DFT results

Formula & Symmetry & Theory & Tuned amount of Fock exchange in the short range [%] & Quadratic spread of the Wannier function used to tune the functional [Å²] \\
\hline
Mg$_8$Be$_8$PbSn$_{15}$P$_{32}$ & #82 & an optimally tuned hybrid (PBE-based) & 24.0 & 3.39 \\
CsCdAs & #129 & an optimally tuned hybrid (PBE-based) & 21.3 & 4.64 \\
TlCl & Pm-3m & an optimally tuned hybrid (PBE-based) & 35.9 & 2.12 \\
Cs$_2$TiTeS$_2$ & #63 & an optimally tuned hybrid (PBE-based) & 32.4 & 3.75 \\
AlTaO$_4$ & #152 & an optimally tuned hybrid (PBE-based) & 32.5 & 1.10 \\
OsSi$_2$P$_4$ & #1 & an optimally tuned hybrid (PBE-based) & 9.6 & 2.48 \\
SrGeN$_2$ & #19 & an optimally tuned hybrid (PBE-based) & 19.5 & 1.87 \\
AgAu2Sc6Ga3O15 & Cm & an optimally tuned hybrid (PBE-based) & 31.5 & 1.28 \\
Zr$_2$TiO$_6$ & #136 & an optimally tuned hybrid (PBE-based) & 23.6 & 1.11 \\
BeSiAs$_2$ & #115 & an optimally tuned hybrid (PBE-based) & 26.8 & 2.92 \\
hexagonal YGaO$_3$ & #185 & an optimally tuned hybrid (PBE-based) & 25.3 & 1.05 \\
PbMg24Zn7O32 & Pm-3m & an optimally tuned hybrid (PBE-based) & 30.2 & 0.89 \\
Ga$_2$TaSbO$_8$ & #15 & an optimally tuned hybrid (PBE-based) & 25.9 & 0.92 \\
delafossite YCuO$_2$ & #166 & an optimally tuned hybrid (PBE-based) & 27.8 & 1.20 \\
CaIn2As2 & R-3m & an optimally tuned hybrid (PBE-based) & 23.1 & 4.08 \\
InAsO$_4$ & #62 & an optimally tuned hybrid (PBE-based) & 28.6 & 0.95 \\